Calculated properties

r2SCAN+SOC gives an Au atom occupying a Pt lattice site (site 3 of 4) in tetragonal NiPt<sub>4</sub>Fe<sub>4</sub>Mn (#99) (25% Au doping) (remark: not the ground state) an average DOS within approximately ±0.4 eV of the Fermi level of 0.646 states/eV per atom, a M<sub>tot</sub> per cell of 18.34 μ_B, a largest on-site spin moment of 3.865 μ_B and a largest absolute orbital contribution to an atom's magnetic moment of 0.060 μ_B. r2SCAN meta-GGA predicts that Si substituting for C in V4In2CN (P-3m1) (1 in 4) has a substitution energy E<sub>sub</sub> of 3.10 eV. GGA-PBEsol gives cubic Cr<sub>2</sub>Ti (#227) an average DOS within approximately ±0.4 eV of the Fermi level of 0.658 states/eV per atom. HSE06 hybrid DFT gives the monoclinic SnAu<sub>2</sub>In<sub>2</sub> (010) surface (#11) (4.7 Å thick layer) a WF of 4.29 eV. DFT-LDA gives the (100) surface of Ga3Al2P5 (C2) (4.3 Å film) a valence band maximum below the vacuum level of 5.14 eV. TPSS gives Cu3In (P63/mmc) an average DOS within approximately ±0.4 eV of the Fermi level of 0.308 states/eV per atom. GGA-PBEsol gives orthorhombic ReNbS<sub>2</sub>Te<sub>2</sub> (#44) (remark: without LO-TO splitting) a top zone-centre optical mode of 430 cm-1. GGA-PBEsol predicts that a S atom occupying a P lattice site in orthorhombic FeHfP (#62) (1/8 substitution) has an average DOS within approximately ±0.4 eV of the Fermi level of 0.656 states/eV per atom.